Computed values

formula, space group, system, method, remark, result
diamond cubic Si, Fd-3m, "interstitial Mg, net spin 0 μB at charge +2 and 1 μB at charge +1", DD-r2SCAN, depends on the cell's size; such values missed their lab check, "vertical transition energy for radiative electron capture, initial charge state +2 0.29 eV; vertical photoionisation energy for electron release from charge state +1 0.30 eV; photon energy of vertical emission on hole capture at charge +1, if radiative 0.85 eV; vertical hole photoionization energy of the defect in charge state +2 0.86 eV"
"etch reaction in which HF in water breaks the Zn-O bond of Zn(OH)(H2O)2-OIn(OH)2(H2O) (a cluster mimicking IGZO, ITO or another oxide of In, Ga, Zn or Sn)", -, "3 additional explicit water molecules, 1 M etchant, pathway in which the metal first binds the incoming group", LC-ωPBE-D3(BJ)/SMD//B3LYP-D4, "this method missed its lab check; includes the metal's uptake of water; the metal may hold too few waters; forms with a further bridge, which can be much lower, were left out", "relative Gibbs energy of the pre-reactive complex (25 °C, separated reactants as zero) -22.0 kJ/mol; ΔG_TS1 relative to the sum of the isolated reactants (Zn–F bond making, T = 25 °C) -9.8 kJ/mol; Gibbs free energy change from the separated reactants to the bond-intact intermediate bearing a new non-water ligand on the metal center at 25 °C -35.2 kJ/mol; ΔG of TS2 vs. separated reactants (Zn–O cleavage, 25 °C) -1.9 kJ/mol; Gibbs free energy of the product complex relative to the separated reactants at 25 °C -16.1 kJ/mol"
Ba-substituted polar orthorhombic ZrO2 with Ba on 3.12% of cation sites and 1.56% of the O sites vacant to compensate it, -, "epitaxially strained to the (111) plane of the polar phase at -3% biaxial strain, in its own lowest-energy orientation, single Zr31BaO63 SQS", r2SCAN meta-GGA, not checked against measurements, "energy difference from the polar Pca2_1 film, E − E_film(Pca2_1) 0.0 meV per formula unit"
"InGaZnO4 (amorphous, quench rate = 270 K/ps)", -, "Ga atom (bonded to 4 O; 3.08 Å from the defect) at an O vacancy (charge +2; the missing O was bonded to 2 In and 1 Zn; nearest metals Zn at 2.0 Å, In at 2.0 Å, In at 2.6 Å, Ga at 3.1 Å and Ga at 3.2 Å)", HSE06 on r2SCAN geometries, such values missed their lab check; a learned potential made the glass, ⁷¹Ga quadrupolar coupling constant C_Q 17.9 MHz
gaseous PbI2, -, name: lead diiodide, PBE0-D3(BJ)//ωB97X-D3(BJ), not checked against measurements, vertical ionization energy 8.76 eV; adiabatic IP (cation undergoes rearrangement) 8.51 eV; EA_ad 1.95 eV
gas-phase dissociation Si(OMe)3(StBu)⁻ (in loosely held pieces) → Si(OMe)2(StBu) + OCH3⁻, -, -, ωB97M-V//ωB97X-D3(BJ), not checked against measurements, dissociation energy D_0 4.08 eV
L12 NbZn3, -, -, RPBE + Boltzmann transport, the same calculation in r2SCAN missed its lab check, ρ_ph(295 K) 12.4 micro-ohm cm; ρ_ph(373 K) 16.0 micro-ohm cm; ρ_ph(673 K) 29.4 micro-ohm cm
decomposition of surface-bound CHCOH to surface-bound CHCO and hydrogen adatom on Cu(111), -, -, harmonic transition-state theory on rev-vdW-DF2, this method missed its lab check on barriers; a much lower path may exist, "log10 k_fwd (s⁻¹) at 200 °C 2.2; log10 k_fwd (s⁻¹) at 300 °C 4.4; log10 k_fwd (s⁻¹) at 400 °C 5.9; log10(k_rev/s⁻¹) at 300 °C, per site at unit coverages 0.8; log10 of the reaction probability per gas-surface collision at 300 °C 0.0"
amorphous In-Ga-O with In:Ga = 3:1, -, "O atom (bonded to 3 In; 2.87 Å from the defect) at an O vacancy holding two H (charge 0; as two H on metals; the missing O was bonded to 1 In and 2 Ga; nearest metals Ga at 1.8 Å, In at 2.2 Å, Ga at 2.5 Å, Ga at 2.9 Å and Ga at 3.5 Å)", r2SCAN meta-GGA, such values missed their lab check; a learned potential made the glass, electric quadrupole coupling constant C_Q of the O-17 nucleus 4.97 MHz; asymmetry η_Q of the quadrupole coupling tensor 0.22
monoclinic HfO2, P21/c, "Sr on Hf's site, net spin 2 μB at charge +2 and 1 μB at charge +1, in a metastable form at charge +1", DD-r2SCAN, such values missed their lab check, "effective vibrational energy ħΩ of the charge +2 state along the +2/+1 configuration coordinate 31 meV; structural relaxation energy of the q = +1 state from the atomic positions of the q = +2 state 1.49 eV; Huang–Rhys factor on the q = +1 potential energy surface, starting from the q = +2 structure 40; effective vibrational energy ħΩ of the charge +1 state along the +2/+1 configuration coordinate 33 meV; photoluminescence linewidth at 0 K for recombination of a conduction-band electron with the defect in charge state +2 0.60 eV"
θ-CuAl2, -, Mg-on-Cu substitution (MgCu), GGA-PBEsol, not checked against measurements, "P_min, lowest principal value of the elastic dipole tensor P_ij (P > 0 for expansion) 8.0 eV; P_2, elastic dipole tensor eigenvalue with P_1 ≤ P_2 ≤ P_3 (positive for expansion) 8.0 eV; highest principal component of the elastic dipole tensor, P_max (positive for expansion of the host) 9.3 eV"
the reaction Al(CH3CH(CH2)CH3)2(EtCp)* → Al(CH3CH(CH2)CH3)2* + (EtCp)* on Al/Co-terminated CoAl(110), -, -, optB88-vdW//rev-vdW-DF2, this method puts whole depositions too far uphill; the program warned about an electronic state, ΔE_r (each adsorbed species calculated separately) -0.31 eV
the gas-phase protolysis Al(CH3)2Cl + H2O2 → Al(CH3)2(OOH) + HCl, -, -, collision-limit rate theory on r2SCAN-D4//ωB97X-D3(BJ), "the same calculation in ωB97M-V missed its lab check on rates; no saddle was found, and the real rate may be far lower", "upper limit to log₁₀ k at 100 °C (high-pressure limit, k in cm³ molecule⁻¹ s⁻¹) -12.6; upper limit to log₁₀ k at 200 °C (high-pressure limit, k in cm³ molecule⁻¹ s⁻¹) -12.1; upper limit to log₁₀ k at 300 °C (high-pressure limit, k in cm³ molecule⁻¹ s⁻¹) -11.7; upper limit to log₁₀ k at 400 °C (high-pressure limit, k in cm³ molecule⁻¹ s⁻¹) -11.5"
amorphous SiO2 with an areal OH density of 4.1 groups/nm², -, "reaction O-H* + O-MoOCl3* → (O)2MoOCl2* + HCl (later ligand exchange; following O-H* + MoOCl4 → O-MoOCl3* + HCl; the grafted Mo is bonded to one O and one OH of the surface), 1.45 nm² supercell", rev-vdW-DF2//r2SCAN+rVV10, r2SCAN+rVV10 missed its lab check on barriers; one patch of a glass that a learned potential made, forward activation energy 1.03 eV; reverse activation energy from the adsorbed products 0.69 eV
the reaction CH2CHC* → CHCHC* + H* on N/Ti-terminated TiN(100), -, -, rev-vdW-DF2, not checked against measurements, ΔE_r (each adsorbed species calculated separately) 1.00 eV
bare W(110), -, "reaction TaCl5 → TaCl4* + Cl* at a full inhibitor layer of butanethiol (bound by BuSH → C4H9* + S* + ½ H2; 2.7 per nm²), 1.48 nm² cell, gas at 10 Pa", transition-state theory on rev-vdW-DF2//r2SCAN+rVV10, "not checked against measurements; from a constrained structure, not a true saddle; other bonds change too; the inhibitors move aside, over an unknown barrier; the product can fall back, so it assumes a further step that takes 1 s; the top may be a constrained point on the way into the layer; with estimated vibrations", "log10 of net reaction events per site per second at 250 °C, disregarding competing reactions -4.6; log10 of net reaction events per site per second at 400 °C, disregarding competing reactions -6.8; log10 of net reaction events per site per second at 550 °C, disregarding competing reactions -8.1"
clean (110)-oriented RuAl surface, -, "surface Ru atom (bonded to 6 Al and 4 Ru, and to N of the adsorbate; 0.2 Å above the adsorbate-free surface's top heavy atom) beside intact adsorbed SiH3(NMe2), coverage 1.00 × 10¹⁴ cm⁻²", r2SCAN ΔSCF on r2SCAN+rVV10 geometries, "its lab check passed, but had no case like this; at best metastable, as a reacted form is lower", "Ru 3d5/2 core-level shift with respect to the substrate line 0.22 eV; initial-state contribution to the substrate-referenced ruthenium 3d5/2 binding-energy shift 0.34 eV; Ru 3d5/2 XPS shift due to final-state effects, measured from the substrate's own peak -0.12 eV"
one NH3 molecule on free-standing graphene with a six-atom hole (one ring), -, in its physisorption well, RPBE-D3(0) on r2SCAN+rVV10 geometries, the molecule can also react with the sheet, size of the largest atomic moment that opposes the main one (in its PAW sphere) 0.52 μB; size of the largest atomic moment (in its PAW sphere) 0.53 μB
H interstitial defect in amorphous In2O3, -, "1-In environment, 3-site mean", HSE06 hybrid DFT, a learned potential made the glass; probably too shallow; leaves out levels buried in the valence band, "ε_occ(H) − E_CBM, q = -1 -1.65 eV"
"wz-GaN:Zn,Ti with 8.33% Zn and 8.33% Ti as percentages of all cation sites", -, "(0001)-oriented film at +2% biaxial strain, single Ga40Zn4Ti4N48 special quasirandom structure, monodomain", GGA-PBEsol, not checked against measurements, elastic stiffness C11 291 GPa; elastic stiffness C12 105 GPa; elastic stiffness C13 93 GPa; elastic stiffness C33 298 GPa; elastic stiffness C44 85 GPa
Ti5Si3, P63/mcm, "Ru migration by the vacancy mechanism, on Ti's site, paired with a vacancy of Ti", r2SCAN meta-GGA, -, transition-state ruthenium magnetic moment 0.06 Bohr magnetons; relaxation volume at the saddle point -3.3 Å^3; d_min(Ru-Si) at the TS 2.49 Å; d_min(Ru-Ti) at the TS 2.54 Å
Ca-substituted polar orthorhombic HfO2 with Ca on 6.25% of cation sites and 3.12% of the O sites vacant to compensate it, -, "coherently strained (001) film, -2% biaxial, disorder represented by one Hf30Ca2O62 quasirandom cell, single ferroelectric domain, 1-axis long, 3-axis parallel to the fluorite-referenced polarization", DFT-LDA, not checked against measurements, "effective piezoelectric coefficient d33,f of a clamped film along the film normal -1.88 pm/V"
"the aqueous cleavage of the Si-C bond of SiF-CH2 at a corner of the cage Si4(CH2)6, whose other corners bear H (a cluster model of SiC) by water", -, "3 further explicit waters, in pure water, associative path", ωB97M-V/C-PCM//B3LYP-D4, this method missed its lab check, ΔG‡ at 25 °C (maximum rise in G from the reactants or any prior minimum) 201.7 kJ/mol; base-10 logarithm of the per-bond Eyring rate (s⁻¹) in neat water at 25 °C -22.6
the reaction NH3* → NH2* + H* on Ni/Si-terminated NiSi(111), -, -, harmonic transition-state theory on r2SCAN+rVV10//rev-vdW-DF2, the same calculation in rev-vdW-DF2 missed its lab check on barriers, "log10 k_fwd (s⁻¹) at 200 °C 5.9; log10 k_fwd (s⁻¹) at 300 °C 7.0; log10 k_fwd (s⁻¹) at 400 °C 7.8; log10(k_rev/s⁻¹) at 300 °C, per site at unit coverages 0.6; log10 of the reaction probability per gas-surface collision at 300 °C 0.0"
F_O in the Pt(111)/a-SiO2/Pt(111) stack, -, "interface #1, 2.2 Å from the electrode's outermost atomic layer, first shell of 2 Pt and 1 Si, 9.9×10¹³/cm²", GGA-PBEsol, one site in one model; includes a wider rearrangement of the stack; not checked against measurements, "defect formation energy at the electrode Fermi level, referenced to F2 and O2 molecules -1.24 eV"
formation of Cl⁺ and TiCl2(O2CH) by cleavage of the rearranged molecular ion TiCl3(O2CH)⁺ in the gas phase, -, -, ωB97M-V//ωB97X-D3(BJ), not checked against measurements, dissociation energy D_0 5.38 eV
the reaction CH3NC(CH3)NC* + O* → CH2NC(CH3)NC* + OH* on Ni(111), -, -, harmonic transition-state theory on r2SCAN+rVV10//rev-vdW-DF2, the same calculation in rev-vdW-DF2 missed its lab check on barriers, "lg(k_f/s⁻¹) at 200 °C, site-normalised, unit coverages 1.8; lg(k_f/s⁻¹) at 300 °C, site-normalised, unit coverages 3.6; lg(k_f/s⁻¹) at 400 °C, site-normalised, unit coverages 4.9; log10(k_rev/s⁻¹) at 300 °C, per site at unit coverages 5.2"
F occupying the oxygen site in amorphous 4:2:3 In-Ga-Zn oxide, -, "O site, d(In–O) = 2.07, 2.10, 2.17 Å in the defect-free cell, E_F = E_CBM, chemical potentials from ½F2 and ½O2", HISS, a learned potential made the glass; not checked against measurements; one site in one model, energy required to form the defect in charge state +1 -1.22 eV
the reaction Ti(N(CH3)2)4* → Ti(N(CH3)2)3* + N(CH3)2* on Si-terminated TiSi(210) (axes b < c < a), -, -, harmonic transition-state theory on rev-vdW-DF2, "this method missed its lab check on barriers; the barrier may be too low, as DFT didn't follow the whole path", "log10 k_fwd (s⁻¹) at 200 °C 11.8; log10 k_fwd (s⁻¹) at 300 °C 11.8; log10 k_fwd (s⁻¹) at 400 °C 11.8; log10(k_rev/s⁻¹) at 300 °C, per site at unit coverages 4.1; log10 of the reaction probability per gas-surface collision at 300 °C 0.0"
unsupported (100) nanosheet comprising 8 cationic layers of t-ZrO2 (P42/nmc), -, "indexing cell 3.6 Å × 3.6 Å × 5.2 Å, H2O uptake of 1 per 37 Å² per side", r2SCAN+rVV10, not checked against measurements, E(parent bulk) − E(monoclinic P21/c bulk) 60.9 meV per cation
wz-Zn0.67Mg0.33O with a cation-site Ca concentration of 8.33%, -, "zero external stress, random alloy modelled by one Zn28Mg16Ca4O48 SQS, no domain walls", r2SCAN meta-GGA, the same calculation in r2SCAN+rVV10 missed its lab check, "piezoelectric strain constant d33 20.4 pm/V; piezoelectric strain constant d31 -8.8 pm/V; piezoelectric strain constant d15 -10.5 pm/V; d33,f (clamped film, along c) 9.45 pm/V"
ligand redistribution TiBr4(g) + SiH(CH3)3(g) → TiHBr3(g) + SiBr(CH3)3(g), -, -, transition-state theory with Eckart tunneling on ωB97M-V//ωB97X-D3(BJ), not checked against measurements, "log10 k at 100 °C (high-pressure limit, k in cm³ molecule⁻¹ s⁻¹) -27.7; log10 k at 200 °C (high-pressure limit, k in cm³ molecule⁻¹ s⁻¹) -25.0; log10 k at 300 °C (high-pressure limit, k in cm³ molecule⁻¹ s⁻¹) -23.1; log10 k at 400 °C (high-pressure limit, k in cm³ molecule⁻¹ s⁻¹) -21.8"